Relaxed structures from a DFT study of interstitial Zn at the Ga core of the Frank partial of vacancy type in GaAs (F-43m)

They can include metastable forms and reference structures, such as a clean host or a free molecule. Learned potentials proposed many of the starting structures, and made any amorphous part.

The defect in the dipole's cell (As308Ga308Zn, charge -2), relaxed in r2SCAN:
617
Lattice="21.3215 -21.2769 -1.8854 20.0624 21.2769 1.9412 0 0 16.0337" pbc="T T T"
As 23.961 -11.862 0.048
Ga 26.279 -11.027 0.024
As 26.281 -8.569 0.024
Ga 28.528 -7.586 -0.007
As 33.076 -7.576 0.024
Ga 7.851 -6.613 0.044
Ga 35.271 -6.354 0.032
As 28.502 -5.171 -0.009
Ga 24.041 -4.501 0.036
As 7.903 -4.146 0.032
Ga 10.268 -3.593 -0.031
Ga 3.332 -2.946 0.031
As 24.21 -2.072 0.031
Ga 26.54 -1.231 -0.011
As 3.478 -0.461 0.042
As 19.082 -18.316 0.09
Ga 21.469 -17.567 0.093
As 21.574 -15.1 0.071
Ga 23.929 -14.326 0.058
Ga 16.962 -14.028 0.077
As 17.013 -11.572 0.07
Ga 19.36 -10.905 0.065
Ga 12.423 -10.357 0.078
As 19.393 -8.46 0.063
As 12.441 -7.906 0.09
Ga 21.718 -7.72 0.052
Ga 14.813 -7.361 0.059
As 21.736 -5.278 0.053
As 14.851 -4.933 0.062
Ga 17.202 -4.314 0.069
Ga 30.592 -3.911 0.055
As 35.268 -3.861 0.061
Ga 37.579 -2.869 0.072
As 17.268 -1.9 0.096
Ga 19.591 -1.172 0.078
Ga 12.704 -0.586 0.097
As 37.66 -0.343 0.058
Ga 14.971 2.105 0.22
Ga 30.245 -1.637 0.772
As 12.613 1.74 0.873
Ga 9.471 7.546 1.783
As 7.347 6.177 1.937
As 14.097 7.624 1.92
As 9.523 9.99 1.876
As 16.305 10.997 1.947
Ga 11.703 11.251 1.888
Ga 27.432 -14.315 2.034
As 27.427 -11.831 2.039
Ga 29.629 -10.714 2.012
As 29.639 -8.298 2.033
Ga 25.16 -7.741 2.04
Ga 31.791 -7.135 2.041
As 25.169 -5.291 2.041
As 31.769 -4.783 2.043
Ga 27.442 -4.375 2.025
As 4.489 -3.821 2.033
Ga 6.877 -3.147 2.034
As 27.792 -1.95 2.027
Zn 32.554 -1.536 2.049
Ga 23.079 -1.252 2.048
As 7.158 -0.638 2.023
Ga 4.794 0.327 2.02
As 34.036 0.371 2.032
As 23.024 1.181 2.045
Ga 31.835 1.5 2.028
Ga 25.341 1.946 2.033
As 4.954 2.825 2.01
Ga 7.364 3.612 2.017
As 32.141 3.878 2.021
Ga 34.568 4.131 2.023
As 25.323 4.361 2.024
As 18.55 4.518 2.045
Ga 27.666 4.948 2.021
Ga 20.838 5.303 2.027
As 34.673 6.615 2.012
As 27.723 7.387 2.006
As 20.849 7.743 1.994
Ga 30.091 7.927 2.008
Ga 23.163 8.484 1.998
Ga 16.339 8.56 1.962
As 30.113 10.379 2
As 23.182 10.93 1.983
Ga 25.518 11.621 1.99
Ga 18.602 11.861 1.964
As 25.55 14.069 1.979
As 18.623 14.318 1.956
Ga 20.958 15.109 1.967
As 21.025 17.571 1.96
As 22.658 -18.403 2.101
Ga 17.948 -17.422 2.102
As 25.094 -15.155 2.067
As 18.073 -14.951 2.08
Ga 20.43 -14.239 2.078
As 20.485 -11.779 2.068
As 13.547 -11.275 2.073
Ga 22.82 -11.018 2.057
Ga 15.902 -10.67 2.076
As 22.849 -8.562 2.054
As 15.927 -8.225 2.076
Ga 18.279 -7.594 2.069
As 8.946 -7.531 2.057
Ga 11.298 -6.931 2.065
As 18.312 -5.161 2.073
As 11.318 -4.45 2.07
Ga 20.632 -4.433 2.061
Ga 13.731 -4.098 2.067
Ga 33.863 -3.479 2.066
As 20.746 -2.001 2.063
As 13.714 -1.707 2.075
Ga 16.097 -1.075 2.082
Ga 38.915 0.468 2.051
As 16.273 1.313 2.095
Ga 18.543 2.089 2.063
Ga 14.001 5.236 2.128
As 11.574 4.727 2.529
Ga 30.245 -1.636 3.304
As 12.754 1.499 3.388
As 10.847 6.857 3.661
Ga 12.902 8.24 3.906
As 12.891 10.661 3.925
As 15.141 14.201 3.945
As 17.483 17.595 3.949
As 19.941 20.887 3.947
Ga 26.267 -11.027 4.049
As 12.442 -7.897 4.047
Ga 28.504 -7.55 4.044
Ga 30.589 -3.908 4.023
Ga 3.332 -2.949 4.029
Ga 37.584 -2.87 4.049
Ga 19.59 -1.165 4.048
As 3.482 -0.466 4
As 37.659 -0.344 4.042
Ga 1.137 0.401 3.994
As 30.606 0.644 4.003
Ga 21.89 2.017 4.047
Ga 15.054 2.102 4.029
As 8.549 2.621 4.045
Ga 3.725 3.65 3.995
As 21.929 4.454 4.036
Ga 24.238 5.191 4.042
Ga 17.442 5.335 4.046
As 31.194 7.067 4.049
Ga 33.575 7.547 4.022
As 24.275 7.627 4.002
As 17.442 7.765 3.987
Ga 26.611 8.294 3.991
Ga 19.735 8.584 3.998
As 26.633 10.731 3.989
As 19.742 11.033 3.976
Ga 29.002 11.29 4.004
Ga 15.127 11.731 3.953
Ga 22.065 11.802 3.983
As 22.106 14.26 3.973
Ga 24.457 14.983 3.983
Ga 17.443 15.118 3.957
Ga 19.845 18.406 3.957
As 19.094 -18.331 4.1
Ga 21.477 -17.574 4.108
As 21.57 -15.107 4.086
Ga 23.925 -14.331 4.076
Ga 16.944 -14.063 4.086
As 23.953 -11.866 4.065
As 17.002 -11.6 4.077
Ga 19.35 -10.92 4.074
Ga 12.427 -10.349 4.064
As 26.273 -8.566 4.055
As 19.388 -8.472 4.071
Ga 21.714 -7.729 4.061
As 33.081 -7.591 4.053
Ga 14.81 -7.341 4.086
Ga 7.842 -6.608 4.06
Ga 35.276 -6.365 4.085
As 21.737 -5.285 4.062
As 28.485 -5.145 4.069
As 14.841 -4.908 4.095
Ga 24.043 -4.506 4.054
Ga 17.198 -4.311 4.076
As 7.887 -4.138 4.063
As 35.279 -3.873 4.055
As 24.212 -2.077 4.06
As 17.267 -1.896 4.063
Ga 26.545 -1.24 4.077
Ga 12.707 -0.781 4.133
Ga 8.235 0.126 4.147
Ga 35.352 0.673 4.069
As 26.429 1.148 4.053
As 19.585 1.265 4.09
As 35.635 3.181 4.068
As 28.742 4.143 4.055
As 15.18 4.49 4.089
Ga 31.101 4.637 4.095
Ga 10.257 -3.617 4.176
Ga 11.03 3.086 4.25
As 10.345 -1.202 4.815
Ga 28.63 1.839 4.822
Ga 9.555 7.309 5.787
As 9.586 9.839 5.829
As 7.336 6.141 5.901
As 13.997 7.491 5.943
Ga 27.483 -14.307 6.047
As 27.479 -11.804 6.037
Ga 29.711 -10.676 5.951
As 29.766 -8.204 6.004
Ga 31.905 -6.828 6.024
As 31.892 -4.325 6.041
As 4.453 -3.835 6.041
Ga 34.067 -3.017 6.022
Ga 23.01 -1.261 6.042
As 34.124 -0.327 6.02
Ga 4.647 0.347 6.03
Ga 38.927 0.455 6.043
Ga 31.955 0.935 6.025
As 4.937 2.827 5.998
As 32.163 3.49 6.032
Ga 7.364 3.603 6.018
As 25.348 4.341 6.033
Ga 27.671 5.077 6.031
Ga 20.82 5.292 6.04
As 34.643 6.587 6.038
As 27.704 7.481 6.019
As 20.859 7.736 5.997
Ga 30.088 7.959 6.045
Ga 16.251 8.491 5.983
Ga 23.169 8.487 6.002
As 30.116 10.401 6.022
As 23.182 10.931 5.989
As 16.281 10.95 5.967
Ga 11.704 11.228 5.952
Ga 25.522 11.603 5.997
Ga 18.581 11.837 5.977
As 25.548 14.057 5.99
As 18.613 14.302 5.965
Ga 20.951 15.101 5.972
As 21.023 17.565 5.962
As 22.677 -18.398 6.115
Ga 17.916 -17.479 6.101
As 25.125 -15.142 6.076
As 18.046 -14.994 6.09
Ga 20.405 -14.265 6.086
As 20.466 -11.801 6.079
As 13.523 -11.272 6.083
Ga 22.801 -11.032 6.069
Ga 15.889 -10.702 6.081
As 22.829 -8.578 6.069
As 15.92 -8.259 6.077
Ga 25.136 -7.754 6.06
Ga 18.268 -7.61 6.075
As 8.957 -7.533 6.065
Ga 11.345 -7.059 6.077
As 25.137 -5.31 6.07
As 18.298 -5.178 6.076
As 11.402 -4.635 6.083
Ga 20.616 -4.448 6.064
Ga 27.393 -4.374 6.093
Ga 13.741 -3.994 6.1
Ga 6.819 -3.146 6.064
As 20.685 -2.017 6.059
As 13.857 -1.554 6.138
Ga 16.211 -1.032 6.079
As 6.911 -0.621 6.084
As 22.964 1.17 6.05
As 16.073 1.367 6.133
Ga 25.252 1.901 6.05
Ga 18.407 2.105 6.076
Ga 34.526 4.111 6.061
As 18.521 4.53 6.068
Ga 13.906 5.049 6.077
As 27.674 -1.964 6.163
As 12.107 3.412 6.388
As 10.378 -1.164 7.341
Ga 28.606 1.825 7.294
As 10.697 6.834 7.845
Ga 29.551 -1.703 7.908
As 17.478 17.597 7.947
Ga 26.282 -11.031 8.046
Ga 28.545 -7.615 8.029
As 33.071 -7.49 8.049
As 7.902 -4.14 8.049
Ga 10.268 -3.59 7.985
Ga 3.333 -2.946 8.047
Ga 8.322 0.222 7.964
Ga 1.137 0.405 8.032
As 30.544 0.503 8.012
Ga 35.335 0.509 8.046
As 26.396 1.117 8.048
As 19.582 1.259 8.049
As 8.575 2.825 8.046
As 35.601 3.059 8.038
Ga 3.754 3.66 8.005
As 28.731 4.133 8.017
As 21.93 4.454 8.039
Ga 31.118 4.509 8.026
Ga 24.234 5.196 8.016
As 31.195 6.975 8.026
Ga 33.553 7.541 8.035
As 24.267 7.63 8.013
As 17.453 7.763 7.984
Ga 12.839 8.145 7.952
Ga 26.602 8.294 8.035
Ga 19.743 8.58 7.992
As 12.887 10.591 7.959
As 26.627 10.729 8.014
As 19.744 11.029 7.981
Ga 28.992 11.294 8.02
Ga 15.116 11.7 7.978
Ga 22.065 11.799 7.99
As 15.148 14.173 7.977
As 22.098 14.255 7.98
Ga 24.444 14.973 7.988
Ga 17.444 15.118 7.966
Ga 19.849 18.404 7.964
As 19.969 20.885 7.954
As 19.09 -18.333 8.108
Ga 21.474 -17.571 8.11
As 21.57 -15.107 8.089
Ga 23.927 -14.328 8.077
Ga 16.927 -14.087 8.094
As 23.961 -11.866 8.067
As 16.987 -11.62 8.087
Ga 19.334 -10.937 8.082
Ga 12.412 -10.361 8.094
As 26.29 -8.577 8.052
As 19.369 -8.489 8.081
As 12.433 -7.911 8.106
Ga 21.692 -7.745 8.073
Ga 14.805 -7.367 8.074
Ga 7.848 -6.604 8.06
Ga 35.269 -6.287 8.068
As 21.7 -5.305 8.075
As 28.537 -5.214 8.052
As 14.843 -4.939 8.076
Ga 23.999 -4.529 8.071
Ga 17.193 -4.319 8.079
Ga 30.582 -3.867 8.051
As 35.276 -3.751 8.063
Ga 37.622 -2.853 8.07
As 24.051 -2.099 8.086
As 17.247 -1.905 8.096
Ga 26.332 -1.286 8.074
Ga 19.562 -1.171 8.069
Ga 12.707 -0.586 8.11
As 3.478 -0.461 8.059
As 37.695 -0.349 8.063
Ga 21.882 2.017 8.053
As 15.123 4.504 8.12
Ga 17.399 5.335 8.079
Ga 14.973 2.105 8.233
Ga 10.728 4.343 8.161
As 12.614 1.74 8.887
Ga 9.471 7.559 9.803
As 9.528 10.012 9.888
Ga 11.691 11.304 9.932
Ga 29.687 -10.634 10.03
As 29.765 -8.18 10.047
Ga 27.434 -4.361 10.043
As 27.757 -1.939 10.048
As 7.158 -0.636 10.041
Ga 4.794 0.329 10.038
Ga 31.85 0.973 10.048
Ga 25.316 1.955 10.05
As 4.957 2.828 10.027
As 32.14 3.478 10.039
Ga 7.366 3.615 10.035
Ga 34.522 4.04 10.04
As 25.304 4.367 10.04
Ga 27.647 4.944 10.037
Ga 20.836 5.302 10.043
As 7.35 6.186 9.955
As 34.632 6.538 10.029
As 27.715 7.383 10.022
As 14.107 7.613 9.952
As 20.848 7.742 10.01
Ga 30.089 7.899 10.025
Ga 23.158 8.487 10.013
Ga 16.349 8.551 9.99
As 30.108 10.359 10.016
As 23.18 10.933 9.999
As 16.318 10.988 9.982
Ga 25.515 11.625 10.006
Ga 18.61 11.86 9.985
As 25.549 14.073 9.995
As 18.628 14.319 9.974
Ga 20.963 15.109 9.985
As 21.026 17.57 9.974
As 22.666 -18.398 10.119
Ga 17.919 -17.479 10.111
As 25.107 -15.141 10.083
As 18.05 -14.995 10.097
Ga 20.411 -14.264 10.094
Ga 27.449 -14.285 10.051
As 20.472 -11.8 10.084
As 27.467 -11.788 10.056
As 13.531 -11.295 10.082
Ga 22.809 -11.031 10.072
Ga 15.887 -10.691 10.088
As 22.84 -8.576 10.07
As 15.911 -8.243 10.09
Ga 25.153 -7.749 10.056
Ga 18.26 -7.609 10.083
As 8.943 -7.526 10.068
Ga 11.295 -6.929 10.08
Ga 31.902 -6.804 10.057
As 25.164 -5.301 10.058
As 18.285 -5.176 10.088
As 11.316 -4.449 10.087
Ga 20.598 -4.446 10.076
As 31.898 -4.299 10.057
Ga 13.729 -4.099 10.082
As 4.488 -3.82 10.05
Ga 6.876 -3.145 10.052
Ga 34.052 -2.958 10.066
As 20.646 -2.011 10.078
As 13.713 -1.708 10.091
Ga 22.936 -1.239 10.064
Ga 16.096 -1.079 10.096
As 34.059 -0.311 10.056
Ga 38.93 0.46 10.068
As 22.995 1.189 10.062
As 16.273 1.308 10.109
Ga 18.541 2.084 10.078
As 18.551 4.512 10.059
Ga 14.007 5.227 10.155
As 11.576 4.731 10.553
As 12.755 1.499 11.403
As 10.848 6.867 11.677
Ga 12.903 8.251 11.923
As 12.895 10.679 11.942
Ga 28.523 -7.582 12.04
As 28.525 -5.191 12.04
Ga 3.333 -2.949 12.047
As 24.054 -2.099 12.039
Ga 26.336 -1.292 12.032
As 3.483 -0.465 12.019
Ga 1.139 0.404 12.016
As 26.395 1.113 12.049
Ga 15.058 2.089 12.048
As 35.601 3.063 12.048
Ga 3.734 3.66 12.012
Ga 31.117 4.506 12.048
As 31.194 6.972 12.027
Ga 33.555 7.525 12.025
As 24.269 7.632 12.018
As 17.455 7.75 12.007
Ga 26.604 8.297 12.003
Ga 19.742 8.582 12.018
As 26.63 10.733 12.002
As 19.749 11.031 11.994
Ga 28.998 11.296 12.008
Ga 15.13 11.75 11.971
Ga 22.07 11.803 12.002
As 15.143 14.23 11.963
As 22.11 14.261 11.991
Ga 24.459 14.984 12.001
Ga 17.454 15.126 11.975
As 17.488 17.599 11.967
Ga 19.852 18.403 11.975
As 19.952 20.883 11.966
As 19.095 -18.33 12.12
Ga 21.478 -17.573 12.122
As 21.572 -15.106 12.101
Ga 23.926 -14.33 12.09
Ga 16.941 -14.067 12.095
As 23.956 -11.866 12.078
As 16.997 -11.605 12.089
Ga 26.271 -11.029 12.059
Ga 19.343 -10.927 12.087
Ga 12.425 -10.35 12.072
As 26.282 -8.573 12.06
As 19.375 -8.481 12.084
As 12.439 -7.899 12.06
Ga 21.698 -7.741 12.072
As 33.075 -7.502 12.061
Ga 14.807 -7.344 12.101
Ga 7.843 -6.608 12.076
Ga 35.27 -6.288 12.079
As 21.706 -5.302 12.072
As 14.835 -4.911 12.112
Ga 24.005 -4.528 12.053
Ga 17.19 -4.314 12.096
As 7.888 -4.138 12.08
Ga 30.581 -3.864 12.059
As 35.275 -3.751 12.076
Ga 37.62 -2.851 12.085
As 17.247 -1.899 12.092
Ga 19.562 -1.163 12.088
As 37.694 -0.347 12.073
As 30.545 0.504 12.084
Ga 35.334 0.512 12.065
As 19.576 1.265 12.112
Ga 21.878 2.02 12.069
As 8.55 2.622 12.062
As 28.731 4.127 12.056
As 15.19 4.475 12.108
As 21.922 4.457 12.056
Ga 24.229 5.198 12.059
Ga 17.45 5.323 12.066
Ga 10.258 -3.617 12.194
Ga 29.552 -1.7 12.192
Ga 12.711 -0.781 12.153
Ga 8.236 0.126 12.165
Ga 11.031 3.086 12.269
As 10.348 -1.202 12.834
Ga 28.605 1.824 12.798
Ga 9.554 7.321 13.8
As 27.68 -1.961 13.946
As 7.337 6.149 13.917
As 14.005 7.48 13.946
As 9.592 9.861 13.851
Ga 11.69 11.283 13.941
Ga 29.711 -10.677 13.98
As 29.767 -8.205 14.021
Ga 27.398 -4.372 14.016
Ga 4.649 0.349 14.048
Ga 25.251 1.903 14.045
As 4.939 2.83 14.016
As 32.161 3.489 14.047
Ga 7.365 3.607 14.033
Ga 34.524 4.11 14.024
As 25.348 4.342 14.041
Ga 27.67 5.078 14.036
As 34.64 6.585 14.03
As 27.703 7.481 14.023
As 20.863 7.735 14.02
Ga 30.087 7.958 14.003
Ga 16.257 8.483 13.992
Ga 23.172 8.487 14.024
As 30.115 10.4 14.011
As 16.292 10.942 13.968
As 23.184 10.931 14.009
Ga 25.524 11.604 14.014
Ga 18.587 11.838 13.992
As 25.55 14.057 14.008
As 18.617 14.304 13.982
Ga 20.955 15.101 13.99
As 21.023 17.566 13.984
As 22.674 -18.396 14.132
Ga 17.945 -17.422 14.11
As 25.125 -15.141 14.091
As 18.068 -14.95 14.106
Ga 27.482 -14.307 14.064
Ga 20.423 -14.241 14.101
As 20.478 -11.782 14.092
As 27.479 -11.803 14.052
As 13.534 -11.255 14.092
Ga 22.81 -11.021 14.081
Ga 15.899 -10.686 14.094
As 22.834 -8.569 14.076
As 15.926 -8.247 14.092
Ga 25.141 -7.748 14.06
Ga 18.274 -7.602 14.091
As 8.96 -7.538 14.078
Ga 11.347 -7.062 14.094
Ga 31.904 -6.828 14.072
As 25.141 -5.305 14.054
As 18.3 -5.172 14.095
As 11.402 -4.637 14.101
Ga 20.618 -4.444 14.084
As 31.892 -4.325 14.068
Ga 13.741 -3.994 14.12
As 4.454 -3.836 14.06
Ga 6.82 -3.149 14.081
Ga 34.066 -3.016 14.11
As 20.686 -2.013 14.093
Ga 23.01 -1.259 14.083
Ga 16.213 -1.035 14.115
As 6.911 -0.622 14.101
As 34.124 -0.324 14.091
Ga 38.927 0.456 14.092
Ga 31.954 0.934 14.074
As 22.964 1.172 14.069
Ga 18.409 2.101 14.103
As 18.525 4.525 14.093
Ga 13.909 5.039 14.088
Ga 20.823 5.291 14.064
As 13.857 -1.554 14.164
As 16.074 1.363 14.156
As 12.11 3.403 14.405
Ga 28.63 1.843 15.269
As 10.376 -1.167 15.36
As 10.697 6.833 15.854
Ga 12.838 8.147 15.939
As 12.886 10.593 15.93
Ga 8.322 0.221 15.98
Ga 35.355 0.676 16.036
As 26.429 1.156 16.043
As 35.635 3.18 16.017
Ga 3.752 3.66 16.022
As 28.741 4.151 16.018
Ga 31.101 4.638 15.979
Ga 24.244 5.19 16.035
As 31.193 7.069 16.005
As 24.274 7.626 16.032
Ga 33.57 7.56 16.038
As 17.453 7.764 15.999
Ga 26.609 8.291 16.049
Ga 19.743 8.581 16.011
As 26.63 10.727 16.029
As 19.745 11.03 15.999
Ga 28.997 11.286 16.025
Ga 15.114 11.705 15.958
Ga 22.066 11.798 16.009
As 15.145 14.179 15.951
As 22.098 14.254 15.999
Ga 24.445 14.972 16.006
Ga 17.442 15.12 15.981
As 17.475 17.6 15.986
Ga 19.847 18.406 15.986
As 19.969 20.887 15.976
Ga 1.137 0.406 16.053
As 30.6 0.642 16.093
As 19.592 1.258 16.075
Ga 21.894 2.014 16.077
As 8.574 2.825 16.061
As 15.124 4.505 16.135
As 21.938 4.451 16.061
Ga 17.399 5.337 16.097
Ga 10.729 4.34 16.17
